Calculated properties

hybrid DFT (HSE06) gives SrAl2O(BO3)2 [R32, no. 155] a theoretical band gap E_g of 6.4 eV.
hybrid DFT (HSE06) gives MgNi3O4 [P4/mmm] a phonon mean-free-path at a normalised accumulated thermal conductivity of 0.5 at 300 K (Peierls–Boltzmann equation, HSE06) of 225.6 nm and a 4ph share of the total scattering rate of heat-carrying phonons at 300 K (HSE06 phonon BTE) of 5.9 %.
DFT (r2SCAN) gives Ti2Nb2C3N [R-3m, no. 166] a formation energy from the elements of -1.1 eV atom⁻¹.
DFT (r2SCAN) gives WC-type ZrS [P-6m2] a hyperbolic window width ΔE of 0.00 eV, a chroma of 2, a CIELAB L* of 75, an a* of 2, a b* (yellowness/blueness) of 2 and an integrated solar absorptance A_sol of an optically flat surface of 52 %.
DFT (r2SCAN) gives Fe2Ru2AlSi3 [Pn-3m, no. 224] a formation energy from the elements of -0.5 eV atom⁻¹.
DFT (r2SCAN) gives GaHSe [P42/mmc, no. 131] a cell volume per atom of 16 A^3/atom.
DFT (r2SCAN) gives HgTe2 [P3221, no. 154] (carriers: holes, per-atom: 0.1) a SC transition temperature (r2SCAN, hole-doped, 0.1 h⁺/atom) of 3.9 K, a r2SCAN-based critical temperature for superconductivity in anisotropic theory under p-type doping of 0.1 holes per atom of 4.4 K, a λ (r2SCAN, 0.1 holes/atom) of 0.95 and an ω_log (r2SCAN, 0.1 holes/atom) of 5.5 meV.
hybrid DFT (HSE06) gives MgInAsSe [R3m, no. 160] a cell volume per atom of 28 A^3/atom.